With r2SCAN+rVV10 with HSE06 band edges, we obtain for the NaHF2(01-12)/tetragonal BaTiO3(110) heterointerface a valence band step from BaTiO3 to NaHF2 of -4.42 eV and a conduction band step from BaTiO3 to NaHF2 of 1.71 eV. With r2SCAN+rVV10 with HSE06 band edges, we obtain for the InP(110)/BeTe(110) heterointerface (remark: this method missed its lab check) a conduction band step from BeTe to InP of -1.12 eV. With HSE06+SOC, we obtain for the In0.125Al0.875N/AlN heterojunction, pseudomorphic on AlN(10−10) (remark: this method failed a lab check: barrier for holes) a valence band step from AlN to In0.125Al0.875N of 0.238 eV. Calculations on 1L-SnS/1L-ZrSe2 with r2SCAN+rVV10 with HSE06 band edges (remark: unreliable, as it has next to no gap; this method failed a lab check: barrier for holes) yield a valence band step from SnS to ZrSe2 of -0.497 eV. With r2SCAN+rVV10 with HSE06 band edges, we obtain for SnSe2 on HfNBr (remark: this method failed a lab check: barrier for holes) a valence band step from SnSe2 to HfNBr of -0.484 eV. Calculations on TaSi2/Ga2AsP(110) with r2SCAN meta-GGA yield an interfacial energy of 1.50 J/m2. With r2SCAN with HSE06 band edges, we obtain for HfGe2 on InGaAs2(110) (remark: this method failed a lab check: a barrier's change between two contacts on one III–V crystal; this method failed a lab check: a barrier's change between two nitrides or other such compounds on Si or Ge) an Ec − EF at the interface of -0.19 eV and an EF − Ev at the interface of 0.70 eV. Calculations on a ZrTe(10-10)/ZnSnP2(110) junction with r2SCAN+rVV10 yield a minimum interfacial distance of 2.76 angstrom and an interface dipole potential of 0.04 eV. Calculations on the YScO3(001)/Co3O4(110) heterointerface with r2SCAN+rVV10 with HSE06 band edges yield a valence band step from Co3O4 to YScO3 of -1.00 eV and a conduction band step from Co3O4 to YScO3 of 2.11 eV. Calculations on Se in place of Si at the interface of C54-TiSi2(010) on Si(001) (0.67×10¹⁴ per cm²) with r2SCAN meta-GGA (remark: an idealized interface; this method failed its lab check) yield an n-SBH shift relative to the undoped interface of 0.00 eV. Calculations on 1L-GeH/1L-In2Se3-tet with r2SCAN+rVV10 yield an interlayer binding energy per unit area of 7.98 meV Å⁻², an interlayer distance of 2.717 angstrom and an interface dipole energy of 0.01 eV. Calculations on the NdOCl(001)/Li2Se(110) heterointerface with r2SCAN+rVV10 with HSE06 band edges (remark: 4f levels left out) yield a valence band step from Li2Se to NdOCl of -1.91 eV and a conduction band step from Li2Se to NdOCl of 0.35 eV. With r2SCAN+rVV10, we obtain for P6/mmm NbB2(0001) on Pm-3m ZrRh3(111) an ideal work of separation of 5.28 J/m2, a minimum interfacial distance of 2.18 angstrom and a ΔΦ (NbB2 relative to ZrRh3) of 1.83 eV. With r2SCAN+rVV10, we obtain for the matlockite-type LaOCl(001)–RuAl(110) interface (remark: this method failed a lab check: a work of adhesion's change between two substrates) an ideal work of separation of 0.56 J/m2, an interfacial work of adhesion (bounded above by 2γ of the metal) of 0.56 J/m2 and a contact angle of 142 °. Calculations on a CoAl(110)/FeCo(110) junction with r2SCAN+rVV10 yield an ideal work of separation of 5.83 J/m2, a minimum interfacial distance of 2.42 angstrom and a ΔΦ (CoAl relative to FeCo) of -0.01 eV. Calculations on a ZnSiAs2(101)/ZnGeP2(101) junction, fit 2 with r2SCAN+rVV10 yield a work of separation W_sep of 2.06 J/m2, a minimum distance across the interface of 2.26 angstrom and an interface dipole energy of -0.10 eV. Calculations on KTa0.5Nb0.5O3/LaGa0.75Y0.25O3 on SrTiO3(001) with a dielectric-dependent hybrid+SOC yield a valence band step from LaGa0.75Y0.25O3 to KTa0.5Nb0.5O3 of -0.087 eV, a computed bandgap of KTa0.5Nb0.5O3 of 3.378 eV and a computed bandgap of LaGa0.75Y0.25O3 of 6.398 eV. Calculations on a W2C(101)/ZrGeO4(112) junction with r2SCAN+rVV10 yield a minimum interfacial distance of 2.11 angstrom and an interface dipole potential of 0.14 eV. Calculations on the X1 oxyorthosilicate-type La2SiO5(100)–Pd(001) interface with r2SCAN+rVV10 yield an interfacial distance of 2.13 angstrom. Calculations on a perovskite CaSnO3(100)/Na3OCl(110) junction with r2SCAN+rVV10 yield an ideal work of separation of 0.79 J/m2, a minimum interfacial distance of 2.17 angstrom and an interface dipole potential of 1.56 eV. Calculations on Pm-3m NiAl(110) on Fd-3m C(110) with r2SCAN+rVV10 yield a minimum interfacial distance of 2.04 angstrom. Calculations on AlInP2(100) [zincblende (110)] contacted by Co2FeAl(110) with r2SCAN+rVV10 with HSE06 band edges (remark: this method failed a lab check: a barrier's change between two metals on one substrate) yield an Ec − EF at the interface of 0.85 eV and an EF − Ev at the interface of 1.33 eV. Calculations on In_Si substitutional impurity at the Ti5Si3(10-11)∥Si(001) interface (2D concentration of 1.69×10¹⁴ atoms per cm²) with HSE06 hybrid DFT (remark: another sort of site lies lower; the contact is strongly strained; an idealized interface; the same calculation in r2SCAN failed its lab check) yield an energy on the substitutional site in the interior of Si relative to the main interface site of 1.54 eV, a solute energy relative to the main interface site (Si site, third atomic layer on the Si side) of 0.00 eV and a substitutional impurity energy on the silicon site in the bulk region of Ti5Si3, referenced to the principal interface site of 2.56 eV. Calculations on Pd(100)/ML PbI2 with r2SCAN+rVV10 (remark: the sheet didn't stay whole) yield an unrelaxed work of separation W_sep of 1.531 J/m2, an interlayer distance of 2.271 angstrom, a WF of the contact of 5.178 eV and an E_vac(with sheet) − E_vac(without sheet) of -0.302 eV.